First-principles data

[r²SCAN] amorphous indium gallium zinc oxide with an atomic ratio of In:Ga:Zn = 2:3:1, O atom (bonded to 3 In and 1 Zn; 3.14 Å from the defect) at an O vacancy (charge +2; the missing O was bonded to 2 In and 2 Ga; nearest metals Ga at 2.4 Å, In at 2.5 Å, Ga at 2.6 Å, In at 2.9 Å and In at 3.6 Å) (remark: such values missed their lab check; a learned potential made the glass): C_Q (e²qQ/h) of ¹⁷O = -2.80 MHz, asymmetry parameter of the nuclear quadrupole interaction = 0.33
[DD-PBE0 on HSE06 geometries] zinc-blende SiC, copper substitutional on silicon, 3C polytype, charge 0, spin 3/2, about Td symmetry, nucleus: Cu with 4 C at 2.01 Å, part of the defect and with the most spin (remark: not checked against measurements): copper-63 quadrupolar coupling constant = 0.00 MHz
[GGA-PBEsol] W72N18O10 in the amorphous state, melt-quenched (remark: a learned potential made the glass): typical O–O nearest-neighbor distance = 2.50 Å, typical nearest-neighbor distance d_NN from O sites to N atoms = 2.65 Å, typical nearest-neighbor distance d_NN from O sites to W atoms = 2.00 Å, typical N–N nearest-neighbor distance = 2.86 Å, typical nearest-neighbor distance d_NN from N sites to W atoms = 2.00 Å, typical W–W nearest-neighbor distance = 2.62 Å
[PBEsol on r²SCAN+rVV10 geometries] substrate-free ZrO2 film 2 cation layers thick, cut parallel to the (001) plane of the tetragonal P42/nmc crystal, indexed on a 3.6 × 3.6 × 5.2 Å cell, with 2 H2O taken up on each face per 26 Å² cell (remark: not checked against measurements; it may have no barrier to the lower form; sensitive to the arrangement of H; only metastable): vacuum-level difference ΔE_vac between the two sides (absolute value) = 0.59 eV
[r²SCAN+rVV10] bare AlN(10-10), N atom (bonded to N and O) of intact adsorbed N2O, coverage 1.08 per nm²: bond length d(N-N) = 1.25 Å, length of the N–O bond = 1.36 Å, perpendicular height above the outermost heavy atom of the adsorbate-free substrate = 2.2 Å
[r²SCAN+rVV10] F-terminated Ge(110) with one F per top-layer Ge atom, etch step (*Ge)(*GeF)GeF2 + F(g) → (*Ge)GeF3 + *GeF• (F• breaking the Ge-Ge chain bond; once the site has reacted with 1 F2), 1.36 nm² cell: zero-point energy correction to the reaction energy, from separated reactants to product = 0.06 eV
[GGA-PBEsol] 180° domain wall lying on (11-20) in R3c LiNbO3, the Y wall, at -1% biaxial strain across the polar axis (remark: not checked against measurements): γ_DW = 150.2 mJ/m², domain-wall motion barrier per unit wall area = 35.6 mJ/m², ΔP (across the wall) = 164.2 μC/cm2
[DD-PBE0 on HSE06 geometries] hexagonal GeO2, nitrogen substitutional on oxygen next to an yttrium substitutional on germanium, charge +1, spin 1/2, about C1 symmetry, nucleus: Ge with 4 O at 1.70 to 1.84 Å, 2.73 Å from the atom with the most spin (remark: a lower, rearranged state exists; the isotropic part lacks core polarization): ⁷³Ge isotropic HF parameter a = 5.56 MHz, anisotropic ⁷³Ge hyperfine coupling constant b (A∥ = a + 2b) = -0.23 MHz
[harmonic transition-state theory on rev-vdW-DF2] reaction Rh(MeCp)(chd)* → Rh(chd)* + (MeCp)* on Rh(111) precovered with 7.6 O per nm², 1.57 nm² cell, chd: 1,3-cyclohexadiene (remark: this method missed its lab check on clean surfaces' barriers; includes a transfer of charge that depends on the cell, and is probably overstated; the layer has a lower arrangement that the search missed; the search may have missed a lower arrangement of the layer; may be too fast, as any rise to the separated fragments isn't counted): decadic logarithm of the forward rate coefficient in s⁻¹ at 200 °C = 1.6, decadic logarithm of the forward rate coefficient in s⁻¹ at 300 °C = 3.6, decadic logarithm of the forward rate coefficient in s⁻¹ at 400 °C = 5.0
[RPBE//rev-vdW-DF2] SiCl3I adsorbed on Co/Si-terminated CoSi2(110) (remark: the same calculation in rev-vdW-DF2 missed its lab check): adsorbate binding energy (negative = attractive) = 0.14 eV, formation energy relative to HCl(g), SiH4(g), HI(g) and H2(g) = -2.47 eV
[RPBE+D4] substitutional W on the Co site at the coincidence-site-lattice interface between Si-terminated CoSi2(111) and bilayer graphene, one solute atom per 1.10 nm², matched at 3:7 surface cells, rotated by 10.9°, graphene strained by 0.1% and 0.1% (remark: the same calculation in r2SCAN missed its lab check; an idealized interface, with no sites tried inside the graphene): change in ideal work of separation per segregant atom, Rice-Wang thermodynamic model, segregant on the CoSi2 fracture surface (negative if embrittling) = 0.15 eV
[r²SCAN-D4//ωB97X-D3(BJ)] the gas-phase protolysis WCl5 + CH3CH2OH → W(CH3CH2O)Cl4 + HCl (remark: the same calculation in ωB97M-V missed its lab check on transition metals' reaction enthalpies; strong spin-orbit coupling is left out): ΔH of reaction at 298 K = -48.6 kJ/mol
[DD-PBE0 on HSE06 geometries] GaN, lithium substitutional on gallium next to a scandium substitutional on gallium, charge 0, spin 1, about Cs symmetry, nucleus: Ga with 4 N at 1.93 to 1.94 Å, 1.94 Å from the atom with the most spin, mean of 2 alike (remark: the isotropic part lacks core polarization): gallium-69 contact hyperfine constant = -49.9 MHz, axial hyperfine coupling constant b of ⁶⁹Ga (with A∥ = a + 2b) = 0.76 MHz
[PW6B95-D3(BJ)//ωB97X-D3(BJ)] entrance-channel complex of the gas-phase Ta(CH3)(NH2)2Cl2 + NH3 → Ta(NH2)3Cl2 + CH4 protolysis, singlet (remark: not checked against measurements): 298 K enthalpy referenced to the isolated reactants = -79.6 kJ/mol
[HSE] HfO2 (space group Pca2_1), titanium substitutional on hafnium next to an oxygen self-interstitial, charge -1, spin 1/2, about C1 symmetry, nucleus: Ti with 7 O at 1.86 to 2.44 Å, part of the defect, 2.96 Å from the atom with the most spin (remark: this charge is never the stable one; the electron may be partly the host's own): local spin population from Voronoi analysis = -0.016 electrons, integrated s spin density inside the atomic PAW sphere = -0.001 electrons, atomic p spin population ρ_p (PAW sphere) = -0.001 electrons, d-orbital spin population in the atom's PAW sphere = -0.016 electrons
[HSE06-D3(BJ)//r²SCAN+rVV10] hydroxylated bixbyite In2O3(111) surface with a bridging OH density of 3.4 nm⁻², reaction O-H* + O-Sn(NMe2)3* → (O)2Sn(NMe2)2* + HNMe2 (later ligand exchange; following O-H* + Sn(NMe2)4 → O-Sn(NMe2)3* + HNMe2; the grafted Sn is bonded to one O of the surface), 1.78 nm² cell (remark: r2SCAN+rVV10 missed its lab check on barriers; a higher saddle may lie on the way; the saddle covers only a later part of the step; the saddle covers only part of the step): reverse barrier from the adsorbed products = 0.01 eV